Calculated properties

1. a free-standing (111) film of 5 cation layers cut from polar orthorhombic (Pca21) HfO2, polar axis c, 1×2 cell, with 1 × (F⁻ added on the positive face and O replaced by F on the negative face) per 90 Å² cell: r2SCAN+rVV10 (remark: not checked against measurements) effective coordination number (ECoN) of cation layer 1 from the positive polar face 5.7, effective coordination number (ECoN) of cation layer 2 from the positive polar face 6.8, effective coordination number (ECoN) of cation layer 3 from the positive polar face 6.8, effective coordination number (ECoN) of cation layer 4 from the positive polar face 6.8, effective coordination number (ECoN) of cation layer 5 from the positive polar face 5.8